A C atom (in C6H5S; bonded to H and 2 C, and to W of the surface; C-C 1.44 Å, C-surface W 2.53 Å; one of 2 alike) of reacted PhSH (split into C6H5S (on W) and H (on W)) on bare W(110) slab (θ = 0.88 nm⁻²) was studied in r²SCAN ΔSCF on r²SCAN+rVV10 geometries (remark: not checked against measurements; other products may be lower), where its core-level C 1s binding-energy shift (relative to C bonded to H and 2 C in gaseous PhSH, 1.39 and 1.40 Å from its heavy neighbours, after adding the adsorbate-free surface's work function) equals -0.58 eV, its initial-state part of the C 1s shift (relative to C bonded to H and 2 C in gaseous PhSH, 1.39 and 1.40 Å from its heavy neighbours, after adding the adsorbate-free surface's work function) equals 2.16 eV and its final-state (screening) part of the C 1s shift (relative to C bonded to H and 2 C in gaseous PhSH, 1.39 and 1.40 Å from its heavy neighbours, after adding the adsorbate-free surface's work function) equals -2.74 eV.
Within HSE06 on r²SCAN+rVV10 geometries, a WS₂ multilayer with 4 layers in AbA BaB AbA BaB registry (bottom-up stacking notation, uppercase anions) (remark: not checked against measurements) is found to have a contribution of layer 1 from the bottom to the conduction band minimum of 14 %, a contribution of layer 2 from the bottom to the conduction band minimum of 36 %, a contribution of layer 3 from the bottom to the conduction band minimum of 36 % and a contribution of layer 4 from the bottom to the conduction band minimum of 14 %.
W at the coincidence interface of Ru(0001) with β-Si₃N₄(0001) (substituting for Ru 3.0 Å from the interface plane, one solute atom per 1.58 nm², matched at 25:3 surface cells, rotated by 30°, Si₃N₄ strained by 2.6% and 2.6%) was studied in r2SCAN (remark: not checked against measurements; an idealized interface, with no sites tried inside the Si3N4), where its energy change on moving the solute from a substitutional site in bulk Ru to the segregation site equals -0.38 eV.
The reaction [C4H10O3P]* + Ru(tmm)(CO)3 → [C4H10O3P]Ru(tmm)(CO)2* + CO (Ru(tmm)(CO)3 = tricarbonyl(trimethylenemethane)ruthenium) at a full inhibitor layer of butylphosphonic acid (bound by BuPO3H2 + OH* → PC4H10O3* + H2O; 3.4 per nm²), less one molecule per cell, on amorphous TiO₂ surface bearing 4.1 OH groups per nm² (1.46 nm² periodic slab model) was studied in rev-vdW-DF2//r²SCAN+rVV10 (remark: not checked against measurements; one patch of a glass that a learned potential made; the reference layer relaxed to a lower form), where its reaction energy including product desorption, relative to the separated reactants equals 1.03 eV.
Within rev-vdW-DF2, RuH(PF₂)(PF₃)* → RuH(PF₃)* + PF₂* on Ru(0001) (remark: this method puts whole depositions too far uphill; a bond is so stretched that an adsorbate may be little more than its pieces; a ligand is bound by another atom than usual) is found to have a surface reaction energy ΔE, each adsorbate in its own cell of -0.09 eV.
the OAc⁺ (rearranged structure) + TiCl₃⁻ ion-pair channel of electron collisions with TiCl₃(OAc) in the gas phase was studied in B2GP-PLYP-D3(BJ)//ωB97X-D3(BJ) (remark: not checked against measurements), where its 0 K thermochemical limit for the reaction equals 9.83 eV.
amorphous InGaZnO₄ with 7.7 oxygen atoms per nm² of its clean surface exchanged for fluorine at 2 F per O (in-plane supercell area: 1.16 nm2) was studied in r²SCAN+rVV10 (remark: a rebuilt layer, which a real surface needn't reach; one patch of a glass that a learned potential made), where its mean Bader charge (added F bonded to 1 Ga and 1 Zn) equals -0.75 e, its mean F-Zn bond length (added F bonded to 1 Ga and 1 Zn) equals 2.028 Å and its mean F-Ga bond length (added F bonded to 1 Ga and 1 Zn) equals 1.849 Å.
Within r²SCAN on r²SCAN+rVV10 geometries, a C atom (in C4H10Ga; bonded to 2 H, C and Ga; one of 2 alike) of the adsorbed product of the step N-H* + GaEt3 → N-GaEt2* + C2H6 on β-Si₃N₄ (0001) facet functionalized with NH₂ at 6.0/nm² and NH at 6.0/nm² (θ = 0.67 nm⁻²) (remark: the product may have lower forms) is found to have a Bader atomic charge q(C) in the electronic ground state of -0.34 e, a final-state Bader charge of C, including the core-hole charge of -1.15 e, an adsorbate's uptake of Bader electrons in response to core ionisation (overstates the charge transfer) of 0.20 and a spread of the C 1s initial-state shifts across like atoms (highest minus lowest) of 0.19 eV.
The interstitial N-N pair in CuAl₂ (I4/mcm, #140) (θ-phase structure, supercell of 96 sites, pair separation 4.37 Å, no shared host neighbors, 4 Al neighbors per N) was studied in RPBE on rescaled r²SCAN geometries (remark: not checked against measurements), where its pair binding energy (positive when binding is favorable) equals -0.032 eV.
fluorite-type PtAl₂ (DFT-r2SCAN optimised crystal structure) was studied in PBEsol + Boltzmann transport with a constant relaxation time (remark: the same calculation in r2SCAN missed its lab check on Hall coefficients for a constant mean free path), where its weak-field ordinary Hall coefficient at 295 K equals 1.05 ×10⁻¹⁰ m³/C.
The O-H pair (Oᵢ–Hᵢ) in monoclinic HfO₂ (charge -1, C1 symmetry, local vibrational mode: the 2nd highest of 3, a bend or wag of H across its bond to O) was studied in PBEsol at r²SCAN's lattice, where its ν_harm equals 989 cm-1.
Within ωB97X-D3(BJ), the transition state of the gas-phase abstraction MoO2F2 + SiH3 → MoO2F + SiH3F (doublet path) is found to have an imag. freq. (abs. value) of 140 cm-1, a Mo···Si separation in the additional bonding contact between the reactants of 2.72 angstrom, a bond order (Mayer) of the additional Mo···Si bonding interaction between the reactants of 0.49, a total Hirshfeld charge of the reactant 1 fragment of -0.19 e and a spin density summed over the first reactant's atoms of 0.58.
Cleavage through a sheet of Mg on Rh sites in the (111) plane of Rh (Fm-3m) (4.0 Mg per nm² or 1 per 4 primitive cells of the plane, neutral cell, cut between atomic planes 2.19 Å apart) was studied in r²SCAN+rVV10 on r²SCAN geometries (remark: not checked against measurements), where its W_sep(with Mg) − W_sep(pure) per Mg atom for rigid cleavage equals -0.38 eV, its maximum traction under rigid separation (estimated at the r2SCAN peak-traction opening) equals 34.6 GPa and its relative change in maximum cleavage stress with respect to the pristine crystal, estimated at the separation where the r²SCAN traction peaks equals -6.8 %.
Within rev-vdW-DF2, ZrCp(NMe2)3 adsorbed on bare Ir(111) (coverage 0.98 per nm², reacted: split into ZrC9H17N2 (on Ir) and C2H6N (on Ir), 1 Zr-N bond opened) (remark: the same calculation in r2SCAN+rVV10 missed its lab check; other products may be lower) is found to have an energy change on reactive adsorption of the gas-phase molecule (negative if exothermic) of -2.94 eV.
a 6-monolayer-thick MoSe₂ film with AbA/BcB/CaC/AbA/BcB/CaC stacking order (bottom-up stacking notation, uppercase anions) was studied in HSE06 on r²SCAN+rVV10 geometries (remark: not checked against measurements), where its difference in mean electrostatic potential at the atomic sites (layer 2 minus layer 1, counted from the bottom) equals -38.8 mV, its difference in mean electrostatic potential at the atomic sites (layer 3 minus layer 2, counted from the bottom) equals -48.2 mV, its difference in mean electrostatic potential at the atomic sites (layer 4 minus layer 3, counted from the bottom) equals -48.7 mV, its difference in mean electrostatic potential at the atomic sites (layer 5 minus layer 4, counted from the bottom) equals -48.8 mV and its difference in mean electrostatic potential at the atomic sites (layer 6 minus layer 5, counted from the bottom) equals -54.8 mV.
antipolar orthorhombic (Pbca) ZrO2 with Si on 12.5% of the cation sites, with the dopants filling adjacent cation planes in turn, normal to the polar phase's c axis (stress-free, Zr28Si4O64 cell) was studied in LDA (remark: not checked against measurements), where its minimum pseudocubic lattice parameter equals 4.971 angstrom, its intermediate axis length of the pseudocubic unit cell equals 5.003 angstrom and its longest pseudocubic lattice parameter equals 5.176 angstrom.